At the RPBE level, a periodically ordered alloy containing 1 Ti_Cu per 16 Cu lattice sites in copper in Fm-3m (Cu15Ti (charge state 0, space group Im-3m)) shows a lattice constant a_avg expressed for the parent unit cell of 3.705 angstrom.